First-principles data

GaMg<sub>2</sub>BiO<sub>6</sub> (space group R3, no. 146) | HSE06 hybrid DFT | computed E<sub>gap</sub> 2.7 eV
PbKP (space group P6<sub>3</sub>mc, no. 186) | HSE06 hybrid DFT | computed E<sub>gap</sub> 0.9 eV
Cs<sub>3</sub>I<sub>2</sub>Cl (space group P-3m1, no. 164) | HSE06 hybrid DFT | computed E<sub>gap</sub> 5.0 eV
LuAM (LuAM) | HSE06 hybrid DFT | computed E<sub>gap</sub> 5.8 eV
TcSrF<sub>6</sub> (space group R-3, no. 148) | HSE06 hybrid DFT | computed E<sub>gap</sub> 4.3 eV
VNiMg<sub>30</sub>O<sub>32</sub> (space group P4/mmm, no. 123) | HSE06 hybrid DFT | computed E<sub>gap</sub> 2.9 eV
Sr6CuRu2O12 (space group C2/m) | r2SCAN meta-GGA | computed E<sub>gap</sub> 0.9 eV
GaPtNiY (space group P6<sub>3</sub>mc, no. 186) | r2SCAN meta-GGA | computed E<sub>gap</sub> 0.0 eV